DFT results

With DFT (PBEsol), we obtain for a (11-20) slab of In5N3P2 (space group #160) (thickness t = 3.7 Å) a surface energy of 0.60 J/m2.

Calculations on the (11-20) surface of MnNiSn (space group P63/mmc) (4.3 Å film) with r²SCAN+rVV10 yield a surface energy of 1.33 J/m2.

With r2SCAN meta-GGA, we obtain for a (0 0 1) slab of B4Co4La (space group #86) (thickness t = 7.5 Å) a surface energy of 2.43 J/m2.

With r²SCAN+SOC, we obtain for a (1 1 0) slab of Heusler InPt2Sc (thickness t = 4.6 Å) (remark: doubtful: it includes the strain energy of another functional's geometry) a surface energy of 1.17 J/m2.

Calculations on a (1 1 0) slab of rock-salt ORa (thickness t = 4.0 Å) with r2SCAN meta-GGA yield a surface energy of 0.47 J/m2.

With PET-OMat-S (machine-learned potential), we obtain for a (1 1 0) slab of CoRhTaZn (space group #216) (thickness t = 6.4 Å) a surface energy of 1.93 J/m2.

Calculations on the (001) surface of Zr8Cu (space group I4/mmm) (8.4 Å film) with r²SCAN+D3(BJ) yield a surface energy of 1.76 J/m2.

Calculations on a (0 1 0) slab of ClLuO3Se (space group #62) (thickness t = 10.2 Å) with r2SCAN meta-GGA yield a surface energy of 0.48 J/m2.

Calculations on a (11-20) slab of O3Pb2 (space group #148) (thickness t = 5.8 Å) with PET-OMAD-S (machine-learned potential) yield a surface energy of 0.60 J/m2.

With r²SCAN+rVV10+SOC, we obtain for a (1 0 1) slab of LuPb2 (space group #139) (thickness t = 3.6 Å) a surface energy of 0.71 J/m2.

With DFT (PBEsol), we obtain for a (0 0 1) slab of BaO3Sn2 (space group #74) (thickness t = 15.4 Å) a surface energy of 0.29 J/m2.

With MACE-MPA-0 (machine-learned potential), we obtain for the (11-20) surface of RuCu (space group P-6m2) (7.8 Å film) a surface energy of 1.96 J/m2.

Calculations on a (0 1 0) slab of NiPS (space group #14) (thickness t = 5.5 Å) with DFT (PBEsol) yield a surface energy of 0.81 J/m2.

Calculations on the (101) surface of TiNi2Si3 (space group I4/mmm) (7.3 Å film) with PET-OMat-S (machine-learned potential) yield a surface energy of 1.76 J/m2.

Calculations on a (1 1 0) slab of Co4NbTi5 (space group #123) (thickness t = 4.2 Å) with BEEF-vdW (remark: doubtful: it includes the strain energy of another functional's geometry) yield a surface energy of 1.93 J/m2.

Calculations on the (10-10) surface of Ta2IrAl3 (space group P63/mmc) (4.4 Å film) with DFT (PBEsol) yield a surface energy of 2.25 J/m2.

Calculations on a (1 0 1) slab of IrO2 (space group #136) (thickness t = 12.9 Å) with r²SCAN+D3(BJ) yield a surface energy of 2.24 J/m2.

With HISS, we obtain for a (1 1 0) slab of BeN2OSr3 (space group #123) (thickness t = 13.2 Å) (remark: doubtful: it includes the strain energy of another functional's geometry) a surface energy of 0.60 J/m2.

Calculations on a (0 0 1) slab of C2Ti2V (space group #12) (thickness t = 22.1 Å) with BEEF-vdW (remark: doubtful: it includes the strain energy of another functional's geometry) yield a surface energy of 2.46 J/m2.

Calculations on the (001) surface of MgInBr3 (space group Pnma) (7.6 Å film) with PET-OMAD-S (machine-learned potential) yield a surface energy of 0.08 J/m2.

Calculations on a (1 1 0) slab of BiZr (space group #129) (thickness t = 11.2 Å) with DFT (PBEsol) yield a surface energy of 0.80 J/m2.

With HSE12, we obtain for a (11-20) slab of C2N2NbZr3 (space group #166) (thickness t = 4.8 Å) (remark: doubtful: it includes the strain energy of another functional's geometry) a surface energy of 3.34 J/m2.

With HSE06 hybrid DFT, we obtain for a (1 1 0) slab of AgPdSc2 (space group #123) (thickness t = 14.1 Å) (remark: doubtful: it includes the strain energy of another functional's geometry) a surface energy of 1.25 J/m2.

Calculations on a (0 1 0) slab of AuV (space group #11) (thickness t = 5.5 Å) with HSE06 hybrid DFT (remark: doubtful: it includes the strain energy of another functional's geometry) yield a surface energy of 1.25 J/m2.